{"formula": "alpha-quartz O2Si", "sg": "P3221", "case": "Ga substitutional on Si (GaSi), net spin 1 μB at charge 0 and 0 μB at charge -1", "xc": "hybrid DFT (HSE06)", "remark": "such values missed their lab check", "Franck–Condon relaxation energy in charge state 0 after a vertical transition from charge state -1 [eV]": 0.87, "SHR in charge state 0, from the geometry of charge state -1": 20, "effective mode energy in charge state 0, one-dimensional 0/-1 configuration coordinate [meV]": 31, "Franck–Condon relaxation energy in charge state -1 after a vertical transition from charge state 0 [eV]": 1.62, "SHR in charge state -1, from the geometry of charge state 0": 33, "effective mode energy in charge state -1, one-dimensional 0/-1 configuration coordinate [meV]": 42}